Calculations on VPd6Cu5 [Cmmm] with PET-OMat-S (machine-learned potential) yield a volume per atom of 13.7 Å³ per atom.
With vdW-DF2, we obtain for In_Se× (site 2 of 3) in a sheet of ordered InTe0.25Se0.375S0.375 (32-site supercell) a calculated widest gap in the density of states around EF of 0.349 eV and a calculated HOMO-LUMO energy gap ΔEHL of 0.000 eV.
With r2SCAN meta-GGA, we obtain for a neutral native vanadium interstitial in VCoSi [R-3m] (24-site supercell) a max. displacement of host atoms of 0.137 angstrom.
With HSE06 hybrid DFT, we obtain for V_Zn× (next to 4 S) in Cd2ZnS2Se [R3] (48-site supercell) a calculated widest gap in the density of states around EF of 2.092 eV and a calculated HOMO-LUMO energy gap ΔEHL of 0.000 eV.
With r2SCAN meta-GGA, we obtain for a Sc2RhZn(110) slab [P4/mmm] (4.6 Å thick) a ⟨dNN⟩ of 2.661 angstrom, a film thickness measured between the outermost atomic centers of 2.358 angstrom and a minimum atomic pair distance r_min of 2.622 angstrom.
With r2SCAN meta-GGA, we obtain for a neutral Sr vacancy (site 2 of 2) in BaSr2Cu [R3m] (28-atom cell) an electronic DOS in a window of about ±0.4 eV centered on the Fermi energy of 1.013 states/eV per atom.
Calculations on LiCdInTe2Se [P1] with DFT (PBEsol) yield a bulk elastic modulus of 30 GPa.
Calculations on the (0001) surface of CoPd [R-3m] (8.4 Å film) with DFT-LDA yield an electronic DOS in a window of about ±0.2 eV centered on the Fermi energy of 1.108 states/eV per atom, an electron spin polarization in an energy window around EF of -59.23 % and a largest atomic spin magnetic moment of 1.808 μB.
Calculations on Y_i× in Y8Ni [P-62m] (27-site supercell) with r2SCAN meta-GGA yield an electronic DOS in a window of about ±0.4 eV centered on the Fermi energy of 1.145 states/eV per atom.
With HSE06 hybrid DFT, we obtain for an Au7Ag5(010) slab [C2/m] (4.3 Å thick) an electronic DOS in a window of about ±0.2 eV centered on the Fermi energy of 0.236 states/eV per atom.
With DFT (PBEsol), we obtain for Cu3Sn [P63/mmc] an electronic DOS in a window of about ±0.4 eV centered on the Fermi energy of 0.278 states/eV per atom.
With r2SCAN meta-GGA, we obtain for the (10-10) surface of Sc4IrCu2Al [R-3m] (6.6 Å film) a work function Φ of 3.50 eV.
With rev-vdW-DF2, we obtain for As substituting for Sn in IrSn2 [Fm-3m] (1 in 16) (remark: doubtful: it includes the strain energy of another functional's geometry) a substitutional energy of 0.31 eV.
Calculations on Au5SnAs2 [Immm] with r2SCAN meta-GGA yield an electronic DOS in a window of about ±0.4 eV centered on the Fermi energy of 0.376 states/eV per atom.
Calculations on V_Se× (4-fold site) in Bi2Se3 [P-1] (30-atom supercell, Bi-rich conditions) with r2SCAN meta-GGA yield a ΔEf of 1.14 eV.
With DFT-LDA, we obtain for HgN2 [C2/m] a hole conductivity effective mass (directional harmonic mean) of 0.473 mₑ.